According to CHGNet 0.3.0 (machine-learned potential), CeCoGeH (P4/nmm) (-2.4% biaxial strain in the (110) plane, other dimensions held) (remark: doubtful: it relaxed to a cell whose proportions differ from the given one's by over 8%) has an E_strain of 11.10 meV atom⁻¹ and a mean in-plane stress σ_∥ (positive = tensile) of -5.514 GPa.
According to DFT (r2SCAN), Y2ZrIr3 (P4/mmm) (+2% biaxial strain in the (001) plane) has a strain component in the direction normal to (001) of -1.804 %.
At the MACE-MPA-0 (machine-learned potential) level, CuAg4Zn4 (I4/mmm) shows a V/N of 15.7 A^3/atom.
According to DFT (PBEsol), LaV2Si2C (P4/mmm) (on the lattice of LaW2Si2C) has a DOS within ~0.2 eV of E_F of 0.744 states/eV per atom.
According to TM, Ti3AlC2 (P63/mmc) (-3% biaxial strain in the (11-20) plane, other dimensions held) has a DOS within ~0.4 eV of E_F of 0.299 states/eV per atom, an E_strain of 33.52 meV atom⁻¹ and a mean in-plane stress σ_∥ (positive = tensile) of -14.76 GPa.
According to GFN1-xTB (tight binding), 8H-SiC (-2.4% biaxial strain in the (11-20) plane) has an electron effective mass m* of 0.54 m_e. Measurements on unstrained SiC (α, P63mc) find an electron mass of 0.6 m_e (averaged effective mass).
At the DFT (LDA) level, CaPtO3 (Cmcm) (remark: doubtful) shows a hole eff. mass (directional harmonic avg.) of 1.954 m_e.
At the optPBE-vdW level, Sc3ZrIr2Rh2 (P4mm) (remark: doubtful: it includes the strain energy of another functional's geometry) shows a heat of formation of -1.01 eV/atom.
According to DD-r2SCANH, ordered Mg0.5Cd0.5Se (Amm2) (+0.5% biaxial strain in the (100) plane) has an onset of the high-absorption region (α ≥ 10/μm) of 3.995 eV, a reflectance (589 nm) of 14.71 %, a refractive index at a wavelength of 589 nm of 2.244, an extinction coefficient at 589 nm of 0.000, a refractive index at a wavelength of 193 nm of 2.635 and an extinction coefficient at 193 nm of 1.175.
At the OFR2 level, Nb8Au (I4/mmm) (-1% biaxial strain in the (001) plane) shows a DOS within ~0.2 eV of E_F of 0.906 states/eV per atom.
At the hybrid DFT (HSE06) level, Ca8Co (Fm-3m) shows a calculated energy band gap of 0.00 eV.
At the DFT (PBEsol) level, PbReF6 (R-3m) shows a bulk modulus B_0 of 64 GPa.